[RS-DDH] GaAsO3 (No. 160): calculated bandgap = 5.26 eV
[evGW0@r2SCAN] GaAl2As3 (C2221): calculated bandgap = 1.89 eV
[HSE] intermetallic Sc2LaAl9 (No. 166): calculated bandgap = 0.00 eV
[HSE] kesterite Cu2ZnSnS4, (001)-plane biaxial strain: +2.4%: calculated bandgap = 1.20 eV